Simulation summary

[PBEsol] LiVSe3 (space group Cm) (remark: doubtful): static dielectric constant ε0 = 12.8
[r2SCAN] Bi1 O2 (space group C2/c), uniaxial strain ε = +2% along [001]: static dielectric constant ε0 = 25.5
[PBEsol] Ge1 Nb1 Rh1 (space group F-43m), uniaxial strain ε = +0.5% along [110] (remark: doubtful): static dielectric constant ε0 = 31.2
[PBEsol] Ca1 Cl1 O2 Sb1 (space group P2_1/m), +2% isotropic strain within the (001) plane: static dielectric constant ε0 = 15.5
[r2SCAN+D3(BJ)] Ba1 O6 Pt1 Se1 (space group P312), using the BaPtTeO6 cell parameters: static dielectric constant ε0 = 11.3
[PBEsol] Ga4AsP2Sb (space group I-4) (remark: doubtful): static dielectric constant ε0 = 15.4
[PBEsol] Al2 Ca1 O4 (space group P2_1/m), uniaxial strain ε = +1.2% along [100]: static dielectric constant ε0 = 10.7
[PBEsol] O4 Si1 Sr2 (space group I4/mmm): static dielectric constant ε0 = 16.1
[PBEsol] Bi2 Ca1 S4 (space group C2/m): static dielectric constant ε0 = 25.6
[r2SCAN] Ca1 I6 Sr2 (space group P-62m): static dielectric constant ε0 = 15.7
[r2SCAN] La1 O3 Sc1 (space group R-3), using the LaLuO3 cell parameters: static dielectric constant ε0 = 33.8 [expt.: unstrained La1 O3 Sc1 (Pnma): static permittivity 30 (298 K)]
[PBEsol] Cs2 Li1 Sb1 (space group F-43m) (remark: doubtful): static dielectric constant ε0 = 18.4
[PBEsol] Br1 Cl1 I1 Rb3 (space group Imm2): static dielectric constant ε0 = 6.5
[r2SCAN] O2 Te1 (space group Fdd2): static dielectric constant ε0 = 17.3 [expt.: O2 Te1 (P41212): static permittivity 23.4 (single crystal, 298 K)]
[r2SCAN] Ga1 O1 P1 Zn1 (space group Pca2_1): static dielectric constant ε0 = 12.2
[r2SCAN+D3(BJ)-ATM] Ir2 P2 S1 Te1 (space group P2_1): static dielectric constant ε0 = 18.4
[r2SCAN+D3(BJ)] Al1 Hg2 Li1 Se4 (space group I-4): static dielectric constant ε0 = 13.8
[LDA] Ag2 H6 Li1 Rh1 (space group Fm-3m): static dielectric constant ε0 = 25.0
[r2SCAN] Mg2Cd2SSe3 (space group P3m1): static dielectric constant ε0 = 8.0
[PBEsol] Hf1 O6 Sc1 Ta1 (space group P4_2nm): static dielectric constant ε0 = 33.2
[PBEsol] ScVO4 (space group P2/c), at 6 GPa: static dielectric constant ε0 = 25.4
[PBEsol] Au1 Rb1 Se1 (space group Cmcm): static dielectric constant ε0 = 8.8
[r2SCAN] Al4 In1 P4 Sb1 (space group Cm): static dielectric constant ε0 = 10.7
[PBEsol] Ga2 Li2 S1 Te3 (space group C2): static dielectric constant ε0 = 10.0
[PBEsol] Li2TaNbO6 (space group P1): static dielectric constant ε0 = 14.6
[r2SCAN] Li2 N2 Ti1 (space group P-3m1) (remark: doubtful): static dielectric constant ε0 = 155.2
[r2SCAN] TeO3 (space group R-3c), +0.8% biaxial strain in the (10-10) plane: static dielectric constant ε0 = 12.9
[r2SCAN] H2 La1 O2 Y1 (space group P-4m2), periodic 1/1 multilayer: static dielectric constant ε0 = 16.7
[LDA] Ni1 O6 Sr1 Te1 (space group P312) (remark: doubtful): static dielectric constant ε0 = 10.4
[PBEsol] Ca1 I4 K2 (space group C2/m): static dielectric constant ε0 = 7.1
[PBEsol] Bi1 Na3 S4 (space group I-43m) (remark: doubtful): static dielectric constant ε0 = 18.2
[PBEsol] ZnCd2C3N6 (space group C2/m), +2% biaxial strain in the (010) plane, other dimensions held: static dielectric constant ε0 = 20.2